First-principles data

Within DFT (PBEsol), TaVO5 [P2/m, No. 10] (at 10 GPa) is found to have a harmonic average of the effective mass of holes over crystal directions of 1.766 m_e.